According to MACE-MPA-0+D3(BJ) (machine-learned potential), CB4Cl6O (No. 160) (at 1 GPa) (remark: without LO-TO splitting) has a highest zone-center phonon of 2135 cm-1.
According to DFT-r2SCAN, BiCsSSe (No. 160) (biaxial ε_∥ = +0.8%, (0001) plane) has an electron effective mass of 0.23 m_e.
At the r2SCANh level, BaAgAsS4 (I-4) shows a calculated smallest direct gap of 2.903 eV.
At the DFT (LDA) level, BiPbPO6 (No. 149) shows a calculated band gap of 0.40 eV.